Calculations on an O atom (bonded to 3 In and 1 Zn; 3.76 Å from the defect) at an O vacancy (charge +2; the missing O was bonded to 1 In and 2 Ga; nearest metals Ga at 1.9 Å, Ga at 2.0 Å, In at 2.4 Å, Ga at 3.3 Å and Ga at 3.5 Å) in low-density amorphous InGaZnO4 (4.75 g/cm³) with HSE06 on r2SCAN geometries (remark: such values missed their lab check; a learned potential made the glass) yield an oxygen-17 quadrupolar coupling C_Q of 3.03 MHz.
Calculations on an O atom (neighbours Zn at 1.91 Å (which has 4 O), In at 2.15 Å (5 O), In at 2.35 Å (6 O), In at 2.43 Å (6 O); 2.79 Å from the defect) at an O vacancy (charge +2; the missing O was bonded to 2 In and 2 Zn; nearest metals Zn at 1.9 Å, In at 2.2 Å, In at 2.3 Å, Zn at 2.6 Å and Ga at 3.2 Å) in non-crystalline In–Ga–Zn oxide with [In]:[Ga]:[Zn] = 5:1:6 with HSE06 on r2SCAN geometries (remark: such values missed their lab check; a learned potential made the glass; the sign means little, as η is near 1) yield an oxygen-17 quadrupolar coupling C_Q of 3.27 MHz and an asymmetry parameter of the nuclear quadrupole interaction of 0.91.
With LAK on r2SCAN geometries, we obtain for an O atom (bonded to 2 Ga and 1 Zn at 1.81 to 1.94 Å) in Ga-Zn-O in the amorphous phase (Ga:Zn at. ratio 2:1) (melt-quench model no. 2, without defects) (remark: such values missed their lab check; a learned potential made the glass) an oxygen-17 quadrupolar coupling C_Q of 4.99 MHz.
Calculations on an O atom (bonded to 3 Ga; 3.53 Å from the defect) at interstitial H (charge -1; as H on metal; nearest metals Ga at 1.6 Å, Ga at 2.0 Å, Ga at 2.7 Å, Ga at 2.8 Å and Ga at 3.2 Å) in non-crystalline Ga2O3 with HSE06 on r2SCAN geometries (remark: such values missed their lab check; a learned potential made the glass; usually not the lowest form at this charge) yield an oxygen-17 quadrupolar coupling C_Q of 5.47 MHz.
Calculations on an O atom (bonded to 1 In and 2 Ga; 2.35 Å from the defect) at interstitial H (charge +1; as a hydroxyl; nearest metals Ga at 2.3 Å, Zn at 2.7 Å, In at 2.7 Å, Ga at 2.9 Å and In at 2.9 Å) in amorphous In-Ga-Zn oxide (In:Ga:Zn = 1:3:2) with r2SCAN (remark: such values missed their lab check; a learned potential made the glass) yield an oxygen-17 quadrupolar coupling C_Q of 4.96 MHz and an asymmetry parameter of the nuclear quadrupole interaction of 0.08.
Calculations on an O atom (bonded to 2 In and 2 Ga; 3.94 Å from the defect) at interstitial H (charge +1; as a hydroxyl; nearest metals In at 2.4 Å, Ga at 2.5 Å, In at 2.6 Å, Ga at 3.0 Å and Ga at 3.4 Å) in In-Ga-O in the amorphous phase (In:Ga at. ratio 1:5) with LAK on r2SCAN geometries (remark: such values missed their lab check; a learned potential made the glass) yield an oxygen-17 quadrupolar coupling C_Q of -1.52 MHz.
Calculations on an O atom (bonded to 1 In and 2 Ga; 3.31 Å from the defect) at an O vacancy holding one H (charge +1; as H on metal; the missing O was bonded to 1 In, 1 Ga and 1 Zn; nearest metals Ga at 1.7 Å, Zn at 1.9 Å, In at 2.9 Å, Zn at 3.5 Å and Ga at 3.5 Å) in non-crystalline In–Ga–Zn oxide with [In]:[Ga]:[Zn] = 1:2:1 with HSE06 on r2SCAN geometries (remark: such values missed their lab check; a learned potential made the glass; includes a lasting rearrangement of the glass) yield an oxygen-17 quadrupolar coupling C_Q of 5.59 MHz.
With HSE06 on r2SCAN geometries, we obtain for an O atom (bonded to 2 In and 1 Ga at 1.83 to 2.17 Å) in In-Ga-O in the amorphous phase (In:Ga at. ratio 3:1) (melt-quench model no. 1, without defects) (remark: such values missed their lab check; a learned potential made the glass) an oxygen-17 quadrupolar coupling C_Q of 5.23 MHz.
With r2SCAN, we obtain for an O atom (bonded to 2 In, 1 Ga and 1 Zn; 2.87 Å from the defect) at an O vacancy (charge +2; the missing O was bonded to 2 In and 2 Zn; nearest metals Zn at 1.9 Å, In at 2.2 Å, In at 2.3 Å, Zn at 2.5 Å and In at 3.6 Å) in non-crystalline In–Ga–Zn oxide with [In]:[Ga]:[Zn] = 3:1:2 (remark: such values missed their lab check; a learned potential made the glass) an oxygen-17 quadrupolar coupling C_Q of -1.60 MHz and an asymmetry parameter of the nuclear quadrupole interaction of 0.39.
Calculations on an O atom (bonded to 2 In and 1 Ga at 1.85 to 2.09 Å) in In-Ga-O in the amorphous phase (In:Ga at. ratio 1:1) (melt-quench model no. 2, without defects) with r2SCAN with semicore states (remark: such values missed their lab check; a learned potential made the glass; the sign means little, as η is near 1) yield an oxygen-17 quadrupolar coupling C_Q of -4.58 MHz.
Calculations on an O atom (bonded to 3 In and 1 Zn; 3.69 Å from the defect) at an O vacancy holding one H (charge -1; as H on metal; the missing O was bonded to 3 In and 1 Zn; nearest metals In at 1.7 Å, In at 2.0 Å, In at 2.3 Å, In at 3.5 Å and In at 3.9 Å) in non-crystalline In–Ga–Zn oxide with [In]:[Ga]:[Zn] = 10:1:1 with r2SCAN (remark: such values missed their lab check; a learned potential made the glass; it may ionize in a larger cell; metals trap two of the electrons, and in HSE06 such forms are almost never as stable as charge +1) yield an oxygen-17 quadrupolar coupling C_Q of 1.45 MHz and an asymmetry parameter of the nuclear quadrupole interaction of 0.85.
With LAK on r2SCAN geometries, we obtain for an O atom (bonded to 2 In, 1 Ga and 1 Zn; 3.61 Å from the defect) at interstitial H (charge +1; as a hydroxyl; nearest metals Ga at 2.4 Å, In at 2.6 Å, In at 2.7 Å, In at 2.8 Å and In at 3.1 Å) in non-crystalline In–Ga–Zn oxide with [In]:[Ga]:[Zn] = 2:1:3 (remark: such values missed their lab check; a learned potential made the glass) an oxygen-17 quadrupolar coupling C_Q of -2.16 MHz.
Calculations on an O atom (bonded to 2 In, 1 Ga and 1 Zn at 1.94 to 2.20 Å) in non-crystalline In–Ga–Zn oxide with [In]:[Ga]:[Zn] = 4:2:3 (melt-quench model no. 3, without defects) with HSE06 on r2SCAN geometries (remark: such values missed their lab check; a learned potential made the glass) yield an oxygen-17 quadrupolar coupling C_Q of -3.28 MHz.
Calculations on an O atom (bonded to 1 In and 2 Ga; 2.69 Å from the defect) at an O vacancy holding two H (charge 0; as two H on metals; the missing O was bonded to 2 In, 1 Ga and 1 Zn; nearest metals In at 1.8 Å, Ga at 2.1 Å, Zn at 2.4 Å, In at 2.4 Å and In at 3.4 Å) in non-crystalline In–Ga–Zn oxide with [In]:[Ga]:[Zn] = 2:3:1 with HSE06 on r2SCAN geometries (remark: such values missed their lab check; a learned potential made the glass) yield an oxygen-17 quadrupolar coupling C_Q of 5.20 MHz.
Calculations on an O atom (bonded to 1 In and 3 Zn; 3.82 Å from the defect) at interstitial H (charge -1; as H on metal; nearest metals Zn at 1.7 Å, Zn at 1.9 Å, In at 2.5 Å, Zn at 2.6 Å and Zn at 2.7 Å) in amorphous In-Zn oxide (In:Zn = 1:5) with r2SCAN (remark: such values missed their lab check; a learned potential made the glass; usually not the lowest form at this charge; the sign means little, as η is near 1) yield an oxygen-17 quadrupolar coupling C_Q of 1.80 MHz and an asymmetry parameter of the nuclear quadrupole interaction of 0.94.
With r2SCAN, we obtain for an O atom (bonded to 4 In at 2.08 to 2.59 Å) in In-Zn-O in the amorphous phase (In:Zn at. ratio 5:1) (melt-quench model no. 1, without defects) (remark: such values missed their lab check; a learned potential made the glass) an oxygen-17 quadrupolar coupling C_Q of -4.26 MHz and an asymmetry parameter of the nuclear quadrupole interaction of 0.85.